Sc5AlN6 in Cmmm, orthorhombic; DFT (PBEsol); enthalpy of formation -1.9 eV per atom